Computed values

## wurtzite indium(III) arsenide (P63mc, no. 186)
PBE+D3(BJ) results
remark: doubtful
C44: 20.17 GPa
VRH Poisson's ratio: 0.305
empirical-model Hv: 3.604 GPa
vL (polycrystal): 3.960 km s⁻¹
polycrystalline transverse sound velocity: 2.096 km s⁻¹
Debye temperature from elastic wave velocities: 227.0 K
expt.: InAs (F-43m): Poisson's ratio = 0.28 (polycrystal), Knoop hardness = 330 kgf/mm² (298 K), longitudinal speed of sound = 4.35 km/s, transverse speed of sound = 2.35 km/s, Debye temperature = 249 K (bulk value)

## SnGeSi2O8 (Pmmm, no. 47)
rigid-ion Morse (force field) results
lowest q = 0 optical phonon frequency ν_opt (minus sign if imaginary): -152.6 cm^-1